MgHfNiZn(110) slab (#216), slab thickness = 6.7 Å by r2SCAN -> surface energy 1.63 J m⁻²
Zn3Se2Te(100) slab (#119), slab thickness = 4.1 Å by LDA (remark: doubtful: it includes the strain energy of another functional's geometry) -> surface energy 0.39 J m⁻²
Fe4Co3Pd (I41/amd), (110) surface, 8.1 Å film by PET-OMat-S (machine-learned potential) -> surface energy 1.96 J m⁻²
Zr4CoNi(100) slab (#97), slab thickness = 12.7 Å by r2SCAN -> surface energy 1.98 J m⁻²
Rh6Zn5B(001) slab (#71), slab thickness = 18.4 Å by vdW-DF2 (remark: doubtful: it includes the strain energy of another functional's geometry) -> surface energy 0.91 J m⁻²
In2HfCl2Br4(001) slab (#12), slab thickness = 6.0 Å by HSE06 -> surface energy 0.03 J m⁻²
Ga4N3As(010) slab (#8), slab thickness = 5.0 Å by LDA (remark: doubtful: it includes the strain energy of another functional's geometry) -> surface energy 1.03 J m⁻²
Sc4Ni2GaGe4(110) slab (#12), slab thickness = 11.4 Å by SevenNet-0 (machine-learned potential) -> surface energy 1.32 J m⁻²
Ga6P5Sb(010) slab (#8), slab thickness = 11.7 Å by HSE06 -> surface energy 0.89 J m⁻²
MnNi2Cu(100) slab (#139), slab thickness = 3.6 Å by HSE06 (remark: doubtful: it includes the strain energy of another functional's geometry) -> surface energy 1.58 J m⁻²
TiVInC(10-10) slab (#186), slab thickness = 13.2 Å by PBEsol -> surface energy 2.63 J m⁻²
MgNb2Ir2(100) slab (#127), slab thickness = 3.8 Å by r2SCAN+SOC -> surface energy 2.40 J m⁻²
ScMo5(100) slab (#12), slab thickness = 19.1 Å by PBEsol -> surface energy 3.34 J m⁻²
LaZrSbO6(11-20) slab (#149), slab thickness = 5.4 Å by r2SCAN -> surface energy 1.17 J m⁻²
Ti6TaIn5(010) slab (#65), slab thickness = 6.6 Å by r2SCAN -> surface energy 1.36 J m⁻²
Ba2PI(11-20) slab (#166), slab thickness = 7.0 Å by PBEsol -> surface energy 0.59 J m⁻²